DFT results

According to r²SCAN, Ba8In8O19 (space group Cm) has a relative In-s weight at the conduction band edge of 29.6 %.